Computed values

We ran one-shot HSE06 on r²SCAN+rVV10 orbitals and geometries on a free-standing (101) film of 6 cation layers cut from anatase (I41/amd) TiO2 (2×1 cell, bare, doped with 2 Ga for Ti and 1 O vacancy per 39 Å² cell, dopants in the second cation layer) (remark: the same calculation in r2SCAN+rVV10 missed its lab check) and found that its E(Ga at site) − E(Ga at mid-film), negative if favorable is -0.002 eV per Ga.
We ran harmonic transition-state theory on rev-vdW-DF2 on the reaction AlH3(N(CH3)3)* → AlH2(N(CH3)3)* + H* on Al-terminated RuAl(100) precovered with 5.6 Cl per nm² (1.07 nm² cell) (remark: this method missed its lab check on clean surfaces' barriers; the search may have missed a lower arrangement of the layer; may be too fast, as any rise to the separated fragments isn't counted) and found that its log10 of the forward rate constant in s⁻¹ at 200 °C is 6.3, its log10 of the forward rate constant in s⁻¹ at 300 °C is 7.4 and its log10 of the forward rate constant in s⁻¹ at 400 °C is 8.2.
When CrSi2 [P6222] (C40 structure, in tension along [2-1-10], other stresses relaxed) is calculated with r2SCAN meta-GGA, the elastic strain energy per atom under a tensile strain of 15% is 225.2 meV per atom, the elastic strain energy per atom under a tensile strain of 17.5% is 285.0 meV per atom, the elastic strain energy per atom under a tensile strain of 20% is 344.7 meV per atom and the elastic strain energy per atom under a tensile strain of 22.5% is 401.2 meV per atom.
We ran r2SCAN meta-GGA on C-site Si impurity at the 90-degree Shockley partial dislocation in C [Fd-3m] (Burgers vector 1/6⟨112⟩, line along ⟨110⟩, glide plane (111), core structure: glide set, with the double-period reconstruction, one defect per 10.1 Å of line) (remark: not checked against measurements) and found that its 0/-1 charge-state transition energy at the dislocation core, referenced to the bulk valence band edge is 3.19 eV.
We ran r²SCAN-D4/SMD//B3LYP-D4 on acidic Si–O hydrolysis (cluster: Si(CH3)3-OH, model for: low-k SiCOH, etchant: aq. H3O⁺) (3 further explicit waters, etchant at 1 mol/L, direct path with no adduct) (remark: this method missed its lab check; a lower path may exist; probably too high, as the hydronium must stay beside the bond) and found that its effective activation Gibbs energy at 25 °C (maximum rise above the lowest preceding minimum, reactants included) is 74.0 kJ/mol and its base-10 logarithm of the per-bond Eyring rate in s⁻¹ at 25 °C and an etchant concentration of 1 mol L⁻¹ is -0.2.
We ran RPBE on r²SCAN geometries on Cd migration by the vacancy mechanism in NbC [Fm-3m] (on Nb's site, paired with a vacancy of Nb) (remark: the same calculation in r2SCAN missed its lab check; the ideal crystal is unstable in this method; an upper bound) and found that its activation energy of diffusion at a fixed vacancy concentration is 3.16 eV.
When an O atom (bonded to 1 Ga and 2 Zn; 2.78 Å from the defect) at an O vacancy holding two H (charge 0; as two H on metals; the missing O was bonded to 4 Zn; nearest metals Zn at 2.0 Å, Zn at 2.1 Å, Zn at 2.4 Å, Zn at 2.8 Å and Zn at 2.9 Å) in a-Ga-Zn-O (cation ratio Ga:Zn = 1:5) is calculated with r2SCAN meta-GGA (remark: such values missed their lab check; a learned potential made the glass; includes a lasting rearrangement of the glass; the sign means little, as η is near 1), the ¹⁷O quadrupole coupling constant (C_Q) is -5.00 MHz and the electric field gradient asymmetry parameter is 0.92.
We ran r2SCAN meta-GGA on AlP:Te (F-43m, [Te] = 1.5×10²¹ cm⁻³, 6.25% of the P sublattice) (periodic array of neutral dopants, at the undoped r2SCAN lattice, no spin-orbit coupling) (remark: the same calculation in HSE06 missed its lab check) and found that its EF − EV is 2.380 eV, its electron optical mass is 0.441 m₀ and its bare plasma energy is 2.18 eV.
We ran RPBE on r²SCAN geometries on Zr substituting for Ta in amorphous Ta4N (mean over sites) (remark: not checked against measurements; a learned potential made the glass; only 2 sites gave a value; sites were chosen for an easy hop of the host's atom) and found that its E_bind to an adjacent Ta vacancy (> 0 for attraction) is 0.46 eV.
When Ta_Hf–H_i in m-HfO2 (charge -1, spin 1/2, about C1 symmetry, nucleus: O with 3 Hf at 2.08 to 2.24 Å, 1 H at 2.16 Å and 1 Ta at 2.17 Å, 2.17 Å from the atom with the most spin) is calculated with r²SCAN on HSE06 geometries (remark: in a test radical the isotropic part was over 25% off the all-electron value), the isotropic hyperfine parameter a for ¹⁷O is -0.45 MHz and the electron–nuclear dipolar coupling constant T for ¹⁷O (A∥ = A_iso + 2T) is -3.17 MHz.
We ran r²SCAN on r²SCAN+rVV10 geometries on the reaction Sn-O + H2O → Sn-OH + H-O of one molecule with one Sn-O bond in amorphous SnO2 (at one 2.04 Å bond picked as typical, with the attacked Sn bonded to 7 O, and the leaving O to 3 Sn at angles of 109° and 133° to the bond) (remark: not checked against measurements; a learned potential made the glass; other bonds change too; the search is unsure in glasses with a metal) and found that its energy of the pre-reaction complex relative to the gas-phase molecule and the bare glass is 0.89 eV.
We ran r2SCAN meta-GGA on Al_Hf–C_O in ordered Hf0.5Zr0.5O2 [Pc] (polar orthorhombic phase, Hf and Zr in alternate (001) planes, charge +3, at a 3-fold site of O, C1 symmetry) and found that its average distance between the defect C atom and 2 neighboring O atoms is 1.296 Å, its average distance between the defect Al atom and 3 neighboring O atoms is 1.832 Å and its net μ_spin is 0 Bohr magnetons.